At the optB88-vdW level, V$_{3}$Sb (Cmcm, No. 63) shows a N(E) within ~0.2 eV of E$_{F}$ of 0.724 states/eV per atom.